Task: estimate the MACE-MPA-0+D3(BJ) (machine-learned potential) result for a neutral Te-on-W antisite (next to 6 S) in WSTe (P-6m2) (24-atom cell, from the pure elements).
Answer: formation energy 3.61 eV

Task: estimate the GGA-PBE result for a neutral antimony vacancy defect (Vac_Sb) (next to 1 Al and 3 B) in rhombohedral BAlSb₂ (R3m, rhombohedral) (28-atom cell).
Answer: mean outward shift of the defect site's first shell of neighbours 0.240 Å and largest shift of a host atom 0.648 Å

Q: What does PET-MAD-S 1.6 (machine-learned potential) give for monoclinic Al₃Mg₆BS₁₂ (Pm, monoclinic)?
A: The bulk modulus is 51 GPa.

Q: What does GGA-PBE give for the (100) surface of GeSiO4 (P21) (4.4 Å film)?
A: The ionization potential is 8.27 eV.

Q: What does LDA give for the (111) surface of antifluorite Mg2Sn (Fm-3m) (3.9 Å film) (remark: doubtful: it includes the strain energy of another functional's geometry)?
A: The surface energy is 0.59 J/m².

Q: What does revPBE+D3(BJ) give for Si substituting for Sb (next to 3 Ge and 1 Hg) in HgGeSb2 (R3m) (25% Si)?
A: The density of states within about 0.4 eV of the Fermi level is 0.328 states/eV per atom.

Task: estimate the PET-MAD-S 1.6 (machine-learned potential) result for Cd2PI (P3m1).
Answer: volume 31.9 Å³ per atom

Q: What does TPSS give for antimony on the tin site (Sb_Sn) in ζ′-SnAu₅ (1 in 4) (remark: doubtful)?
A: The density of states within about 0.4 eV of the Fermi level is 0.260 states/eV per atom.

Q: What does GGA-PBEsol give for a neutral Al-on-Ag antisite in AgAl3 (Cmmm) (32-atom cell)?
A: The density of states within about 0.4 eV of the Fermi level is 0.361 states/eV per atom.

Q: What does revTPSS give for a sheet of HfSe2?
A: The ionization potential is 5.58 eV.

Task: estimate the EAM (force field) result for monoclinic Co₄Fe (001) (C2/m, monoclinic) (10.5 Å film).
Answer: surface energy 2.21 J/m²

Q: What does optB86b-vdW give for monoclinic SnTiSSe₃ (Cm, monoclinic)?
A: The volume is 23.8 Å³ per atom.